Computed values

full matrix elements in PBEsol, on HSE06's bands predicts that Be<sub>2</sub>S<sub>3</sub>Zn [Pmn2<sub>1</sub>] (carriers: holes) has a hole mobility μ<sub>h</sub> (full matrix elements) of 72 cm²/Vs.
full matrix elements in PBEsol, on HSE06's bands predicts that AgAu<sub>2</sub>CsS<sub>2</sub> [C2/m] has a hole mobility μ<sub>h</sub> (full matrix elements) of 56 cm²/Vs.